{"formula": "Y2CoNi3As4", "sg": "C222", "case": "Sn substituting for As (site 3 of 3), 1 in 12", "xc": "HSE", "electronic density of states near the Fermi level (within about 0.4 eV) [states/eV per atom]": 0.270, "degree of spin polarisation around EF [%]": 1.51, "total magnetic moment per cell [Bohr magnetons]": 4.201, "largest atomic spin magnetic moment [Bohr magnetons]": 1.801}
{"formula": "La3Sn4Bi", "sg": "I4/mcm", "case": "Pb substituting for Sn, 1 in 16", "xc": "GGA-PBEsol", "electronic density of states near the Fermi level (within about 0.4 eV) [states/eV per atom]": 0.591}
{"formula": "NbTi₃O₈", "sg": "C2/m, no. 12", "case": "neutral Ti-site vacancy (site 2 of 2), 36-atom host supercell", "xc": "r2SCAN+rVV10", "electronic density of states near the Fermi level (within about 0.4 eV) [states/eV per atom]": 0.264}
{"formula": "Sc₃Ag₂RhGe₃", "sg": "Amm2, no. 38", "xc": "GGA-PBEsol", "electronic density of states near the Fermi level (within about 0.4 eV) [states/eV per atom]": 0.490, "modulus of rigidity (Hill average) [GPa]": 57.65, "Hill Young's modulus EH [GPa]": 149.0, "ν_VRH": 0.292, "speed of sound (longitudinal, polycrystalline) [km s⁻¹]": 5.231, "speed of sound (shear waves, polycrystal) [km s⁻¹]": 2.835}
{"formula": "Pt₇Cu", "sg": "Fm3̄m, no. 225", "case": "Ni substituting for Cu, substitution level 1/4", "xc": "HSE", "electronic density of states near the Fermi level (within about 0.4 eV) [states/eV per atom]": 0.692, "degree of spin polarisation around EF [%]": -31.82, "largest atomic spin magnetic moment [Bohr magnetons]": 1.408}
{"formula": "Ta4CoSi", "sg": "P4/mcc", "xc": "HISS", "electronic density of states near the Fermi level (within about 0.4 eV) [states/eV per atom]": 0.479}
{"formula": "ordered Sn₀.₅Ge₀.₂₅Si₀.₂₅", "sg": "P6₃mc, no. 186", "xc": "MGGAC", "electronic density of states near the Fermi level (within about 0.4 eV) [states/eV per atom]": 0.122}
{"formula": "Y8IrZn2", "sg": "P-1", "xc": "GGA-PBEsol", "electronic density of states near the Fermi level (within about 0.4 eV) [states/eV per atom]": 0.887}
{"formula": "Sr4Pd8In3Ga", "sg": "Fmm2", "xc": "r²SCAN", "electronic density of states near the Fermi level (within about 0.4 eV) [states/eV per atom]": 0.358, "mixing enthalpy with respect to Pmmn SrPd₂In and Pmmn SrPd₂Ga [meV/atom]": 2.646}
{"formula": "Sc₅As₄Se", "sg": "C2/m, no. 12", "case": "Sb substituting for As (site 2 of 2), substitution level 1/12", "xc": "optPBE-vdW", "electronic density of states near the Fermi level (within about 0.4 eV) [states/eV per atom]": 0.255}
{"formula": "CaAu₄Al₈Si", "sg": "P4mm, no. 99", "case": "neutral Au antisite on the Al site (site 1 of 4), 28-atom host supercell", "xc": "r2SCAN+rVV10", "electronic density of states near the Fermi level (within about 0.4 eV) [states/eV per atom]": 0.269}
{"formula": "CuTeSe", "sg": "P2₁3, no. 198", "xc": "LDA", "electronic density of states near the Fermi level (within about 0.4 eV) [states/eV per atom]": 0.608}
{"formula": "Sr₂AgGa", "sg": "Amm2, no. 38", "case": "Ba substituting for Sr (next to 4 Ag and 3 Ga), substitution level 1/12", "xc": "BEEF-vdW", "electronic density of states near the Fermi level (within about 0.4 eV) [states/eV per atom]": 0.818}
{"formula": "ScAuIn", "sg": "P6̄2m, no. 189", "case": "neutral Au-site vacancy (next to 6 In and 3 Sc), 27-atom host supercell", "xc": "HSE", "electronic density of states near the Fermi level (within about 0.4 eV) [states/eV per atom]": 0.297}
{"formula": "W₃FeB₃", "sg": "Cmcm, no. 63", "case": "vanadium substituting for W (15-fold site), substitution level 1/18", "xc": "HISS", "electronic density of states near the Fermi level (within about 0.4 eV) [states/eV per atom]": 0.346}
{"formula": "YCu4Ga", "sg": "Cmmm", "case": "neutral Ga-on-Cu antisite (8-fold site), 36-atom cell", "xc": "GGA-PBEsol", "electronic density of states near the Fermi level (within about 0.4 eV) [states/eV per atom]": 0.472}
{"formula": "CaIrAl₄Si₂", "sg": "P4/mmm, no. 123", "xc": "WC", "electronic density of states near the Fermi level (within about 0.4 eV) [states/eV per atom]": 0.226}
{"formula": "V3Zn3Al", "sg": "P63/m", "xc": "BLYP", "electronic density of states near the Fermi level (within about 0.4 eV) [states/eV per atom]": 0.685}
{"formula": "Ni3Sn-type Ti₃In", "xc": "r²SCAN", "remark": "doubtful: the average over energy may be far from the value at the Fermi level itself, and can even change the other way", "electronic density of states near the Fermi level (within about 0.4 eV) [states/eV per atom]": 1.124}
{"formula": "Ti₂Ga", "sg": "I4/mmm, no. 139", "case": "Zr substituting for Ti, substitution level 1/18", "xc": "HSE", "electronic density of states near the Fermi level (within about 0.4 eV) [states/eV per atom]": 0.422}
{"formula": "AgIn2Ga9", "sg": "P4/mmm", "case": "neutral In vacancy, 24-atom cell", "xc": "GGA-PBEsol", "electronic density of states near the Fermi level (within about 0.4 eV) [states/eV per atom]": 0.405}
{"formula": "Co₅Ga₃Sn₂", "sg": "P2₁/m, no. 11", "case": "neutral Sn interstitial, 40-atom host supercell", "xc": "r2SCAN+rVV10", "remark": "doubtful: a missing or small moment may come from starting with too little spin, or none", "electronic density of states near the Fermi level (within about 0.4 eV) [states/eV per atom]": 0.870}
{"formula": "TiCuAl₅", "sg": "R3m, no. 160", "case": "Ge substituting for Al (site 4 of 5), substitution level 1/20", "xc": "r²SCAN", "electronic density of states near the Fermi level (within about 0.4 eV) [states/eV per atom]": 0.548}
{"formula": "ZrReSe₄", "sg": "C2/m, no. 12", "xc": "r2SCAN+rVV10", "electronic density of states near the Fermi level (within about 0.4 eV) [states/eV per atom]": 0.450}
{"formula": "Pd₂Ga₃", "sg": "C2/m, no. 12", "xc": "r²SCAN", "electronic density of states near the Fermi level (within about 0.4 eV) [states/eV per atom]": 0.253}
{"formula": "Ag₂IrF₆", "sg": "P3̄1m, no. 162", "case": "Pb substituting for Ag, 25% Pb doping", "xc": "LDA", "electronic density of states near the Fermi level (within about 0.4 eV) [states/eV per atom]": 0.742, "degree of spin polarisation around EF [%]": -12.52, "total magnetic moment per cell [Bohr magnetons]": 0.706, "largest atomic spin magnetic moment [Bohr magnetons]": 0.159}
{"formula": "Sr₂Fe₂OSe₂F₂", "sg": "I4/mmm, no. 139", "xc": "r²SCAN", "remark": "doubtful: the run may have ended in a false, metastable or unconverged electronic or spin state", "electronic density of states near the Fermi level (within about 0.4 eV) [states/eV per atom]": 0.222, "degree of spin polarisation around EF [%]": -92.80}
{"formula": "rock-salt scandium nitride", "sg": "Fm3̄m, no. 225", "case": "Hf substituting for Sc, 12.5% Hf doping", "xc": "r²SCAN", "electronic density of states near the Fermi level (within about 0.4 eV) [states/eV per atom]": 0.102}
{"formula": "LaAgGa₂Al", "sg": "I4̄m2, no. 119", "xc": "GGA-PBEsol", "electronic density of states near the Fermi level (within about 0.4 eV) [states/eV per atom]": 0.293}
{"formula": "NbMoCN", "sg": "P6̄m2, no. 187", "case": "Ti substituting for Mo, substitution level 1/8", "xc": "GGA-PBEsol", "electronic density of states near the Fermi level (within about 0.4 eV) [states/eV per atom]": 0.388}
{"formula": "TiMo₃Te₈", "sg": "Pmm2, no. 25", "case": "neutral Mo-site vacancy (site 2 of 3), 24-atom host supercell", "xc": "r²SCAN", "electronic density of states near the Fermi level (within about 0.4 eV) [states/eV per atom]": 0.664}
{"formula": "La4IrSe2S", "sg": "P2/m", "xc": "r²SCAN", "electronic density of states near the Fermi level (within about 0.4 eV) [states/eV per atom]": 0.650}